Formula & Space group & Case & Method & Remark & Result \\
\hline
KInS & Cmcm & (001) surface, 9.0 Å film & r²SCAN+rVV10 & - & electron affinity 2.6 eV \\
Al4PtRu(11-20) surface & R-3m & 4.1 Å thick film & BEEF-vdW & doubtful: it includes the strain energy of another functional's geometry & surface energy 1.4 J/m2 \\
TiO2-II & Pbcn & (110) surface, 7.0 Å film & HSE06 & - & mean distance to the nearest neighbour 1.813 Å; distance between the film's outermost nuclei 5.789 Å; shortest distance between two atoms 1.765 Å \\
TiMo3S5Se3 & P3m1 & Te substituting for Se (site 3 of 3), 1 in 9 & r²SCAN+D3(BJ) & - & density of states within about 0.4 eV of the Fermi level 0.141 states/eV per atom \\
Sr2CaTaO6 & P21/c & Ba substituting for Ca, 1 in 4 & PBEsol & - & substitution energy 1.4 eV \\
Co8Pt & I4/mmm & - & PET-OMat-S (machine-learned potential) & - & volume 11 Å³/atom \\
GaNiV4(100) surface & Cmmm & 9.8 Å thick film & LDA & - & density of states within about 0.2 eV of the Fermi level 1.077 states/eV per atom \\
CoGe2RuSr & I-4m2 & neutral ruthenium self-interstitial (Ru_i), 25 atoms per supercell, pure elements as reference & r2SCAN & - & formation energy 2.2 eV \\